Calculated properties

IrNi₂(001) surface in I4/mmm, 10.3 Å film
functional: rVV10
work function: 5.13 eV

TaNbMoP3 in Amm2, (010) surface, 4.9 Å film
functional: r²SCAN+SOC
remark: doubtful: the cells may differ in a second way, such as a distortion that only some of them made, so their differences needn't come from the stated change
work function: 4.44 eV

Y₄Ru₂Ag(0001) surface in R3̄m, 7.7 Å film
functional: PBEsol
work function: 2.66 eV

VRh2Ga in P4/mmm, (110) surface, 5.9 Å film
functional: HSE06
work function: 4.62 eV

CaYIr, (110)-cut slab, about 7 Å thick, with Sr for the outermost Ca
functional: r2SCAN
work function: 2.72 eV

Mg₃Ga(311) surface in Pm3̄m, 11.7 Å film
functional: HSE06
work function: 3.66 eV

Pd₃S₂(101̄1) surface in R32, 8.7 Å film
functional: r2SCAN
work function: 4.89 eV

Mg₆AuZn(100) surface in I4/mmm, 11.4 Å film
functional: r2SCAN
work function: 3.93 eV